Simulation summary

NbW2Ge3Si3 [I4mm], biaxially strained by -1% in the (100) plane; PBEsol; volume: 14.3 Å³ per atom
TiNiGe2 [Pmn2_1]; PBEsol; volume: 14.3 Å³ per atom
Ge2Zn3As2O2 [I4/mmm]; PBEsol; volume: 15.3 Å³ per atom
CdIn2Se2Te2 [C2], [100] axis strained uniaxially by -1.5%; SevenNet-l3i5 (machine-learned potential); volume: 33.8 Å³ per atom
Cu4AlVO6 [F222]; PBE; volume: 10.0 Å³ per atom
Sn3Si [R3m]; PBE; volume: 32.2 Å³ per atom
InGa4As5 [R3m]; PET-OMat-S (machine-learned potential); volume: 25.0 Å³ per atom
CoCuAl3 [I4mm], biaxially strained by -1% in the (001) plane; CHGNet 0.3.0 (machine-learned potential); volume: 13.2 Å³ per atom
MoCo2 [Fd-3m]; PBEsol; volume: 11.6 Å³ per atom
Mo3ReS5Se3 [P3m1], +1.6% biaxial strain in the (0001) plane; PBE+D3(BJ); volume: 18.6 Å³ per atom
Mn6RuPtN2 [P4/mmm], biaxially strained by +1.5% in the (001) plane; PBEsol (remark: doubtful); volume: 11.2 Å³ per atom
TaZrSi2O8 [Amm2], under 1.5 GPa pressure; PBE; volume: 11.4 Å³ per atom